Calculated properties

MS2 predicts that AlVO4 in P63mc (remark: doubtful: it includes the strain energy of another functional's geometry) has a formation energy from the elements of -2.7 eV atom⁻¹.
PET-MAD-S 1.6 (machine-learned potential) gives trigonal InGa2PSb2 in No. 156 a formation energy from the elements of -0.3 eV atom⁻¹.